Crystal  Space group  System  Functional  Remark  Result
amorphous SiO2 with 4.1 OH per nm²  -  reaction O-H* + RuO4 → O-RuO3(OH)* at a full inhibitor layer of butylphosphonic acid (bound by BuPO3H2 + OH* → PC4H10O3* + H2O; 3.4 per nm²), 1.45 nm² cell, gas at 10 Pa  transition-state theory on rev-vdW-DF2//r²SCAN+rVV10  not checked against measurements; one patch of a glass that a learned potential made; the product can fall back, so it assumes a further step that takes 1 s; the slab has a lower form; with estimated vibrations  log10 of the site-normalised net rate (s⁻¹) at 150 °C, parallel reactions not considered -32.8; log10 of the site-normalised net rate (s⁻¹) at 250 °C, parallel reactions not considered -28.9; log10 of the site-normalised net rate (s⁻¹) at 350 °C, parallel reactions not considered -26.2
CH3CH(CH3)NCH adsorbed on CoAl(110) exposing both Al and Co atoms  -  -  RPBE//rev-vdW-DF2  the same calculation in rev-vdW-DF2 missed its lab check  formation energy E_f with respect to gaseous CH4, NH3 and H2 3.99 eV
Rh(CH2CHCH2)(CH2CHCH)/Rh(111)  -  -  RPBE//rev-vdW-DF2  the same calculation in rev-vdW-DF2 missed its lab check  E_form (ref. Rh(s), CH4(g), H2(g)) 7.14 eV
gas-phase reaction RuOF2 → RuF2 + O  -  -  RPBE//PBE0-D3(BJ)  not checked against measurements; a ground state's spin is unsure; spin-orbit coupling is treated only roughly  reaction enthalpy at 298 K 478.0 kJ mol⁻¹
ordered Hf0.5Zr0.5O2  Pc  Fe-on-Hf substitution, polar orthorhombic phase, Hf and Zr in alternate (001) planes, charge -1, spin 5/2, about C1 symmetry, nucleus: Zr with 7 O at 2.02 to 2.29 Å, 3.59 Å from the atom with the most spin  DD-PBE0 on HSE06 geometries  -  net spin within the atom's Voronoi cell 0.008 electrons
TaCl5 + CH3 → TaCl4 + CH3Cl (abstraction, gas phase)  -  -  r²SCAN-D4//ωB97X-D3(BJ)  the same calculation in ωB97M-V missed its lab check on transition metals' reaction enthalpies; strong spin-orbit coupling is left out  enthalpy of reaction at 298 K 29.1 kJ mol⁻¹
Nb  Im-3m  -  PBEsol  not checked against measurements  squared free-carrier (Drude) plasma energy 88.7 eV²
OH- and NH-terminated β-Si3N4(0001) (6.0 OH/nm², 6.0 NH/nm²)  -  reaction O-H* + HfCpCl3 → O-Hf(C5H5)Cl2* + HCl (HfCpCl3 = trichloro(cyclopentadienyl)hafnium), slab cell with a surface area of 1.50 nm²  rev-vdW-DF2//r²SCAN+rVV10  r2SCAN+rVV10 missed its lab check on barriers; includes a surface proton's move; the slab has a lower form  activation energy from the adsorbed state 1.04 eV
bare monoclinic ZrO2(-111)  -  ordered monolayer of the carboxylic acid C13H26O2 (R-COOH → RCOO* + H*, R = dodecyl, H* on a surface anion), 4.51 molecules per nm², 2 per cell  rev-vdW-DF2  this kind of calculation missed its lab check; such changes were mostly too negative  work function shift ΔΦ on coating (vacuum-level step, excluding band bending) -1.31 eV
Pt5Al3  Pbam  r2SCAN structure, axes c < a < b  HSE06  -  resistivity–mean free path product for transport along a, constant-λ approximation 24.7 ×10⁻¹⁶ Ω m²; product of bulk resistivity and electron mean free path for current along b, with constant mean free path 14.4 ×10⁻¹⁶ Ω m²; ρ₀λ product along c (constant mean free path approximation) 23.2 ×10⁻¹⁶ Ω m²; resistivity-mean free path product ρλ in the constant-λ approximation (from the orientationally averaged conductivity) 19.6 ×10⁻¹⁶ Ω m²
Hf0.5Zr0.5O2:La,Ce (P21/c monoclinic), La on 6.25% and Ce on 3.12% of cation sites, compensating vacancies on 1.56% of O sites  -  stress-free, Zr15Hf14La2CeO63 SQS supercell, one configuration  r²SCAN+rVV10  -  effective CN of Ce 6.3; average length of bonds to Ce 2.267 Å; effective CN of O 3.3; average length of bonds to O 2.146 Å
clean (100) surface of silicon with buckled dimers in a p(2×2) arrangement  -  one impact of a neutral 5 eV H atom, incident perpendicular to a 0 K slab, targeted 0.1 Å from the uppermost Si atom, undeflected path passing 0.10 Å from a top Si atom and 1.82 Å from one 1.4 Å below the top, at the instant of peak force on the projectile  r²SCAN molecular dynamics  one trajectory, not a mean  net force on the projectile 40.8 eV/Å; projectile–Si nearest-neighbor distance 0.91 Å; projectile depth below the topmost host atom (negative if above) -0.90 Å; kinetic energy of the projectile 0.12 eV
the gas-phase dissociative electron attachment e⁻ + ZnMe(NHtBu) → ZnMe + NHtBu⁻  -  -  ωB97M-V//ωB97X-D3(BJ)  not checked against measurements  thermochemical threshold Eth(0 K) 2.64 eV
ordered In0.75Al0.25As  P-43m  P-on-Al substitution, ordered alloy  DD-RSH-CAM  spin-orbit coupling matters here, and is left out  charge-state transition level (2+/+) referenced to the VBM 0.70 eV; charge-state transition level (2+/+) under the CBM 0.45 eV; charge-state transition level (+/0) referenced to the VBM 0.96 eV; charge-state transition level (+/0) under the CBM 0.19 eV
pyrite-type PtBi2  -  r2SCAN-relaxed structure  r²SCAN + SOC + Boltzmann transport with a constant relaxation time  the same calculation in r2SCAN missed its lab check on Hall coefficients for a constant mean free path; without dispersion, so weakly bound layers or chains may lie too far apart; the mean Hall coefficient's sign depends on the scattering that is assumed  295 K ordinary Hall coeff. (low field, − for electrons, + for holes) 25.9 ×10⁻¹⁰ m³/C
gas-phase dissociative electron attachment e⁻ + HfCl2(NMe2) → HfCl2⁻ + NMe2  -  -  r²SCAN-D4//ωB97X-D3(BJ)  not checked against measurements  thermochemical threshold Eth(0 K) 2.92 eV
V_O defect in the interface region of a-HfO2 on a-InGa3Zn2O8  -  1.7 Å into the amorphous InGa3Zn2O8 from interface 2, total charge +2, reaction: H in the O vacancy + H on a nearby anion → the vacancy + H2  HSE06 + transition-state theory with a kT/h prefactor  one path at one site in one model; not checked against measurements  order of magnitude, log10(k/s⁻¹), of the forward rate with zero-point vibrational energy correction at 125 °C 5.9; order of magnitude, log10(k/s⁻¹), of the forward rate with zero-point vibrational energy correction at 400 °C 9.0; base-10 logarithm of the reverse rate constant (s⁻¹) including zero-point energy at 125 °C 8.0; base-10 logarithm of the reverse rate constant (s⁻¹) including zero-point energy at 400 °C 10.3
WOBr3/W(110)  -  -  detailed balance with unit sticking on r²SCAN+rVV10//rev-vdW-DF2  the same calculation in rev-vdW-DF2 missed its lab check on binding energies; a bond is so stretched that an adsorbate may be little more than its pieces; some starts fell apart, so it may be short-lived  log10(kd/s⁻¹) for desorption at 200 °C -41.4; log10(kd/s⁻¹) for desorption at 300 °C -30.9; log10(kd/s⁻¹) for desorption at 400 °C -23.5
antipolar Pbca-ZrO2 with 6.25% of the host cations replaced by germanium  -  εxx = εyy = -1% referred to the polar phase's (111) plane, this phase's own lowest-energy orientation, one SQS realization, Zr30Ge2O64  HSE06 on r²SCAN+rVV10 geometries  not checked against measurements  highest occupied level relative to that of the polar Pca2_1 film, aligned at the anions 0.11 eV; conduction band edge relative to that of the polar Pca21 film, with levels aligned at the anions -0.34 eV
the gas-phase dissociative ionization e⁻ + IrOBr2 → IrBr2 + O⁺ + 2 e⁻  -  -  ωB97M-V//ωB97X-D3(BJ)  not checked against measurements  thermochemical threshold Eth(0 K) 17.83 eV
hydrated C5HF6O2⁻ ion in solution  -  singlet; ligand, in any protonation state: hexafluoroacetylacetonate  ωB97M-V/SMD//B3LYP-D4 with 12 explicit outer waters  -  avg. total IAO charge on outer H₂O -0.22 e
CuAu-ordered GaAlAs2  P-4m2  Cl on As's site, an ordered alloy  r²SCAN with HSE06 band edges  a charge may not be stable; a further charge may be stable  minimum stable charge state -1 e
gaseous OsC4O4, the monomer of Os3(CO)12  -  from the crystal with space group P21/c, 4 formula units per primitive cell  rev-vdW-DF2  -  dipole moment magnitude 0.01 D; lowest harmonic frequency ω_min 46 cm^-1
Ca adatom on CaSi(010) (CrB prototype, Ca-terminated)  -  ideal surface with the energetically preferred termination  RPBE  the same calculation in r2SCAN missed its lab check on pure metals' adatoms; uses lower magnetic states in which it wasn't relaxed  migration energy Em for motion along [001] 0.39 eV; Ea of diffusion ∥ [001], formation energy included, stoichiometric crystal at 300 °C 1.83 eV; Em⊥, migration barrier perpendicular to the [001] direction 0.53 eV; diffusion activation energy Q = E_f + Em across [001], stoichiometric crystal at 300 °C 1.97 eV
the aqueous cleavage of the B-O bond of [B(OH)3-OH]⁻ by HF  -  3 further explicit waters, etchant at 1 mol/L, dissociative path  r²SCAN-D4/SMD//B3LYP-D4  this method missed its lab check  Gibbs free energy of association of the separated reactants into the reactant complex at 25 °C -6.3 kJ mol⁻¹; Gibbs energy of the first transition state relative to the separated reactants (B-O breaks, 25 °C) -0.3 kJ/mol; Gibbs free energy of the intermediate (bond cleaved, nothing in its place) relative to the separated reactants at 25 °C -38.0 kJ mol⁻¹; Gibbs free energy of TS2 (B–F bond formation) relative to the separated reactants at 25 °C -7.1 kJ mol⁻¹; G_rel of the product complex (25 °C, reference: infinitely separated reactants) -28.3 kJ mol⁻¹
orthorhombic Hf0.5Zr0.5O2 between TiN(111) electrodes  -  Ti atom (bonded to 3 N at 2.02 to 2.10 Å and 2 O at 2.12 to 2.27 Å; in the electrode's outer plane that the polarization points away from) in a stack  PBEsol ΔSCF on r²SCAN geometries  atoms' shifts narrowly missed their lab check; one small model of the interface; the stack's own moments are left out  Ti 2p3/2 core-level binding energy referenced to EF and calibrated against one experimental peak 455.18 eV; ΔBE (Ti 2p, vs. electrode-interior mean) -0.39 eV; titanium 2p binding energy shift excluding final-state screening, measured from the average line inside the electrode -0.32 eV; final-state effect on the titanium 2p binding energy relative to the average inside the electrode -0.07 eV
reaction Al(C2H5)3* + ScCp2Cl* → Al(C2H5)3Cl* + ScCp2* on Al/Sc-terminated Al3Sc(111)  -  -  rev-vdW-DF2  this method missed its lab check  activation barrier with respect to the separately adsorbed reactants 0.80 eV
Si dangling bond (backed by three N) with P in place of the Si near the interface of Si3N4 on the polar faces of GaN  -  1.0 Å into amorphous Si3N4 from interface 2 (N face, (000-1), of GaN)  TASK  one site in one model; shallow levels aren't counted; a nearby site is lower; a lower state of another sort isn't counted  lowest-energy charge state with the Fermi level at the GaN valence band edge 2 e; stable charge state at the CBM of GaN -1 e
the gas-phase ion-pair formation e⁻ + NiHF → NiF⁺ + H⁻ + e⁻  -  -  PBE0-D3(BJ)//ωB97X-D3(BJ)  not checked against measurements  thermochemical threshold Eth(0 K) 11.33 eV
gaseous GaCp  -  -  PBE0-D3(BJ)  -  permanent electric dipole moment 0.20 D; E(HOMO) -6.94 eV; calculated HOMO–LUMO gap 6.67 eV; vibrational zero-point energy 218.8 kJ mol⁻¹; standard absolute molar entropy, 298 K 303 J/(mol K); harmonic wavenumber of the strongest infrared band 812 cm^-1
the Σ29 (423)[11-2] symmetric tilt grain boundary in fcc Ag  -  -  LAK + Landauer transport  the same calculation in r2SCAN missed its lab check  specific resistance 0.220 fΩ m²; average reflection probability R 16.2 %; G/A (Landauer) 0.7342 ×10¹⁵ S/m²
TiN(100) (clean surface)  -  surface Ti atom (bonded to 5 N, and to C of the adsorbate; level with the adsorbate-free surface's top heavy atom) beside the adsorbed product of the step Ru(dmbd)(CO)3 → Ru(dmbd)(CO)2* + CO* (dmbd = 2,3-dimethylbutadiene), coverage 0.86 × 10¹⁴ cm⁻²  r²SCAN ΔSCF on r²SCAN+rVV10 geometries  its lab check passed, but had no case like this; its calibration, in a metal, may not carry over; the product may have lower forms  Ti 2p3/2 core-level binding energy relative to EF (calibrated against one experimental peak) 454.70 eV